Pt7Al (Fm-3m, No. 225), Hg_{Al} defect, 1 out of 4
functional: HSE06
substitution energy: 2.57 eV

GeBiTe3 (P-1, No. 2), As_{Ge} defect, 1 out of 6
functional: LDA
remark: doubtful: it includes the strain energy of another functional's geometry
substitution energy: 0.22 eV

TlSe-type In0.5Ga0.5Te (I4/mcm, No. 140), Cd_{Ga} defect, 1 out of 8
functional: OFR2
remark: doubtful: it includes the strain energy of another functional's geometry
substitution energy: 0.05 eV

CdGeP2 chalcopyrite, Zn_{Ge} defect, 1 out of 8
functional: PBEsol
substitution energy: 1.11 eV

Pd5CuAs (P4/mmm), Ge substituting for As, 1 in 4
functional: r2SCAN
substitution energy: -0.02 eV

CuNiIrS4 (Imma, No. 74), Co_{Ni} defect, 1 out of 4
functional: PBEsol
substitution energy: -0.28 eV

eulytine (Bi4Si3O12), B_{Si} defect, 1 out of 6
functional: r²SCAN+D3(BJ)-ATM
substitution energy: 4.20 eV

Mg3BN3 (P4/mmm), C substituting for B, 1 in 8
functional: LDA
remark: doubtful: it includes the strain energy of another functional's geometry
substitution energy: 2.90 eV

Hf4NbC2N3 (Cm, No. 8), Si_{C} defect (site 1 of 2), 1 out of 6
functional: r2SCAN
remark: doubtful: two programs disagree under PBEsol
substitution energy: 4.25 eV

RbInBiH (R3m, No. 160), Ge_{Bi} defect, 1 out of 8
functional: r2SCAN
substitution energy: 1.13 eV

AsS (C2/m, No. 12), Sb_{S} defect, 1 out of 24
functional: HSE06+D3(BJ)
substitution energy: 1.03 eV

HfCuGe2 (P4/nmm, No. 129), Ti_{Hf} defect, 1 out of 8
functional: optPBE-vdW
remark: doubtful: it includes the strain energy of another functional's geometry
substitution energy: 0.31 eV

D03 Fe3Ge, Co_{Fe} defect (next to 4 Fe and 4 Ge), 1 out of 24
functional: PBEsol
substitution energy: -0.16 eV

TaNb2MoGe8 (Pm, No. 6), Ga_{Ge} defect (site 1 of 8), 1 out of 16
functional: vdW-DF2
substitution energy: 0.32 eV

Y5Si3 (P63/mcm, No. 193), Sb_{Si} defect, 1 out of 12
functional: HSE06
substitution energy: -0.80 eV

La6BiSb3Te2 (P-1, No. 2), Ba_{La} defect (next to 1 Bi, 3 Sb and 2 Te), 1 out of 18
functional: r²SCAN+SOC
remark: doubtful: it includes the strain energy of another functional's geometry
substitution energy: 0.22 eV

ordered Hf0.5Zr0.5S1.25Te0.75, As_{S} defect (site 3 of 5) in a sheet, 1 out of 15
functional: HSE06
remark: doubtful: it includes the strain energy of another functional's geometry
substitution energy: 2.27 eV

Mn2Fe3Pt3Ni8 (Pm, No. 6), Mo_{Mn} defect (next to 1 Fe, 1 Mn, 8 Ni and 2 Pt), 1 out of 4
functional: PBEsol
substitution energy: 0.04 eV

MgHfNiZn (F-43m, No. 216), In_{Mg} defect, 1 out of 8
functional: SevenNet-l3i5 (machine-learned potential)
substitution energy: 0.09 eV

AgCu4Bi (F-43m, No. 216), Ni_{Cu} defect, 1 out of 16
functional: MS0
remark: doubtful: it includes the strain energy of another functional's geometry
substitution energy: 0.28 eV

Zr6PdIn (Pm-3, No. 200), Cd_{In} defect, 1 out of 4
functional: r²SCAN+SOC
substitution energy: 0.83 eV

CaMgScIn (F-43m, No. 216), Y_{Sc} defect, 1 out of 8
functional: r²SCAN+rVV10
substitution energy: -0.23 eV

LuVO4 (C2/c, No. 15), Bi_{V} defect, 1 out of 4
functional: r2SCAN
remark: doubtful
substitution energy: 6.91 eV

Ni3CuS8 (R-3, No. 148), Zn_{Ni} defect, 1 out of 6
functional: r2SCAN
remark: doubtful
substitution energy: -1.81 eV

Sr4Cu3Ga (Pmm2, No. 25), Pt_{Cu} defect (site 2 of 3), 1 out of 12
functional: SevenNet-l3i5 (machine-learned potential)
substitution energy: -2.02 eV

PbS (P21/m, No. 11), Sn_{Pb} defect (6-fold site), 1 out of 16
functional: PBEsol
substitution energy: 0.10 eV

hP12-WB2 (P63/mmc), Ir substituting for W, 1 in 16
functional: optPBE-vdW
remark: doubtful: it includes the strain energy of another functional's geometry
substitution energy: 1.54 eV

thortveitite-type In2Ge2O7, Ru_{In} defect, 1 out of 6
functional: HSE06
substitution energy: 2.70 eV

NaScAg2Cl6 (R3), Au substituting for Ag (site 2 of 2), 1 in 8
functional: r2SCAN
substitution energy: 1.31 eV

TiCu2Al (Fm-3m), Li substituting for Al, 1 in 8
functional: PBEsol
substitution energy: 1.05 eV

ordered Ga3.5Al0.5N3P (Cm, No. 8), C_{P} defect (next to 1 Al and 3 Ga), 1 out of 4
functional: r2SCAN
substitution energy: 0.98 eV

Mg3V2O8 (Cmce, No. 64), Se_{O} defect (site 1 of 3), 1 out of 16
functional: LAK
remark: doubtful: it includes the strain energy of another functional's geometry
substitution energy: 5.78 eV